Simulation summary

When ordered W0.5Mo0.5SeS in P-6m2, #187 (carriers: holes) is calculated with PBEsol, with HSE06's band energies, the acoustic-phonon contribution to the hole resistivity, to the nearest 5% is 40 % and the hole DOS effective mass from the HSE06 band structure is 0.90 mₑ.

When TmAgSe2 (thulium silver selenide) in P-3m1, #164 (carriers: holes) is calculated with PBEsol, with HSE06's band energies, the acoustic-phonon contribution to the hole resistivity, to the nearest 5% is 10 % and the hole DOS effective mass from the HSE06 band structure is 0.76 mₑ.

We ran PBEsol, with HSE06's band energies on zirconium dibromide in P63/mmc, #194 (carriers: holes) and found that its acoustic-phonon contribution to the hole resistivity, to the nearest 5% is 10 % and its hole DOS effective mass from the HSE06 band structure is 1.13 mₑ.

We ran PBEsol, with HSE06's band energies on SnGeO3 in R-3 (carriers: holes) and found that its acoustic-phonon contribution to the hole resistivity, to the nearest 5% is 10 % and its hole DOS effective mass from the HSE06 band structure is 0.62 mₑ.

We ran PBEsol, with HSE06's band energies on CuBTe2 in I-42d (carriers: holes) and found that its acoustic-phonon contribution to the hole resistivity, to the nearest 5% is 25 % and its hole DOS effective mass from the HSE06 band structure is 0.38 mₑ.

We ran PBEsol, with HSE06's band energies on silicon carbide in P-3m1, #164 (carriers: holes) and found that its acoustic-phonon contribution to the hole resistivity, to the nearest 5% is 20 % and its hole DOS effective mass from the HSE06 band structure is 2.52 mₑ.

When Sc4C3 in I-43d is calculated with PBEsol, with HSE06's band energies, the acoustic-phonon contribution to the hole resistivity, to the nearest 5% is 5 %, the hole momentum relaxation time is 100 fs, the μp along the axis of maximum hole mobility, from full matrix elements is 760 cm² V⁻¹ s⁻¹, the magnitude of the Seebeck coefficient at a hole concentration of 10¹⁸ cm⁻³ in that model is 350 μV K⁻¹, the hole DOS effective mass from the HSE06 band structure is 0.45 mₑ and the p-type weighted mobility μp(md*/m0)^(3/2) is 230 cm² V⁻¹ s⁻¹.

When CuBS2 in I-42d (carriers: holes) is calculated with PBEsol, with HSE06's band energies, the acoustic-phonon contribution to the hole resistivity, to the nearest 5% is 10 % and the hole DOS effective mass from the HSE06 band structure is 0.79 mₑ.

When AgCu2TaTe4 in P-42m (carriers: holes) is calculated with PBEsol, with HSE06's band energies, the acoustic-phonon contribution to the hole resistivity, to the nearest 5% is 15 % and the hole DOS effective mass from the HSE06 band structure is 0.47 mₑ.

We ran PBEsol, with HSE06's band energies on ordered BeTe0.8S0.2 in P21, #4 and found that its acoustic-phonon contribution to the hole resistivity, to the nearest 5% is 15 %, its hole momentum relaxation time is 140 fs, its μp along the axis of maximum hole mobility, from full matrix elements is 650 cm² V⁻¹ s⁻¹, its magnitude of the Seebeck coefficient at a hole concentration of 10¹⁸ cm⁻³ in that model is 350 μV K⁻¹, its hole DOS effective mass from the HSE06 band structure is 0.50 mₑ and its p-type weighted mobility μp(md*/m0)^(3/2) is 160 cm² V⁻¹ s⁻¹.

When thallium(I) oxide in P-3m1, #164 (carriers: holes) is calculated with PBEsol, with HSE06's band energies, the acoustic-phonon contribution to the hole resistivity, to the nearest 5% is 20 % and the hole DOS effective mass from the HSE06 band structure is 1.87 mₑ.

We ran PBEsol, with HSE06's band energies on boron nitride in P63/mmc, #194 (carriers: holes) and found that its acoustic-phonon contribution to the hole resistivity, to the nearest 5% is 40 % and its hole DOS effective mass from the HSE06 band structure is 7.29 mₑ.

When chalcopyrite beryllium silicon nitride (carriers: holes) is calculated with PBEsol, with HSE06's band energies, the acoustic-phonon contribution to the hole resistivity, to the nearest 5% is 35 % and the hole DOS effective mass from the HSE06 band structure is 4.06 mₑ.

We ran PBEsol, with HSE06's band energies on BeGeN2 in P-4m2, #115 (carriers: holes) and found that its acoustic-phonon contribution to the hole resistivity, to the nearest 5% is 15 % and its hole DOS effective mass from the HSE06 band structure is 0.91 mₑ.